First-principles data

LiScS2 in R-3m by r2SCAN+rVV10 -> formation energy from the elements -2.04 eV atom⁻¹
Sb<sub>2</sub>S<sub>2</sub>BrCl in No. 26 by HSE06+D3 -> formation energy from the elements -0.55 eV atom⁻¹
LaRh<sub>2</sub>Al in No. 166 by r2SCAN -> formation energy from the elements -0.92 eV atom⁻¹
NaNbN<sub>2</sub> in No. 14 by r2SCAN -> formation energy from the elements -1.00 eV atom⁻¹
CsSbS<sub>2</sub> in No. 15 by r2SCAN+rVV10 -> formation energy from the elements -0.87 eV atom⁻¹
K<sub>3</sub>Be<sub>4</sub>(P<sub>3</sub>O<sub>10</sub>)(PO<sub>4</sub>)<sub>2</sub> in No. 18 by r2SCAN+rVV10 -> formation energy from the elements -2.66 eV atom⁻¹
BiAlSCl4 in I-4 by r2SCAN+rVV10 -> formation energy from the elements -1.41 eV atom⁻¹
AuGa<sub>4</sub> in No. 68 by r2SCAN -> formation energy from the elements -0.06 eV atom⁻¹
Li2MgMnO4 in C2/m by r2SCAN+U -> formation energy from the elements -2.38 eV atom⁻¹
CsKHfCl<sub>6</sub> in No. 11 by r2SCAN -> formation energy from the elements -2.30 eV atom⁻¹
BeZnH<sub>4</sub> in No. 20 by r2SCAN+rVV10 -> formation energy from the elements 0.00 eV atom⁻¹
MgPt(BO<sub>3</sub>)<sub>2</sub> in No. 148 by r2SCAN -> formation energy from the elements -2.13 eV atom⁻¹
Sb<sub>2</sub>O<sub>3</sub> (antimony trioxide) in No. 31 by r2SCAN+rVV10 -> formation energy from the elements -1.43 eV atom⁻¹; vs observed: Sb2O3 (phase not stated): formation enthalpy = -164.9 kcal/mol (298 K)
LuTeCl in No. 59 by vdW-DF3-opt2 -> formation energy from the elements -1.76 eV atom⁻¹
BaSr<sub>2</sub>GeBr<sub>2</sub> in No. 164 by r2SCAN+rVV10 -> formation energy from the elements -1.48 eV atom⁻¹
Hg<sub>8</sub>Sb<sub>3</sub>O<sub>4</sub>F<sub>15</sub> in No. 1 by r2SCAN -> formation energy from the elements -1.71 eV atom⁻¹
Lu<sub>2</sub>(CN<sub>2</sub>)Cl<sub>4</sub> in No. 12 by r2SCAN+D4 -> formation energy from the elements -1.84 eV atom⁻¹
Sc2Zr4TiIr3 in P4/mbm by r2SCAN -> formation energy from the elements -0.67 eV atom⁻¹
Pd<sub>2</sub>InAl in No. 225 by PBEsol -> formation energy from the elements -0.66 eV atom⁻¹
LiAsTe<sub>2</sub> in No. 227 by r2SCAN -> formation energy from the elements -0.38 eV atom⁻¹
Ti<sub>3</sub>In<sub>5</sub> in No. 65 by r2SCAN -> formation energy from the elements -0.17 eV atom⁻¹
LiPdSn<sub>2</sub> in No. 225 by r2SCAN -> formation energy from the elements -0.32 eV atom⁻¹
Hg<sub>2</sub>SnCl<sub>6</sub> in No. 160 by r2SCAN -> formation energy from the elements -0.89 eV atom⁻¹
Ba2ZrNb4O9 in P4/mmm by r2SCAN -> formation energy from the elements -2.96 eV atom⁻¹